* In$_4$AlPSb$_4$ (100) surface [Imm2], 8.9 Å thick: r²SCAN VBM depth below vacuum 4.96 eV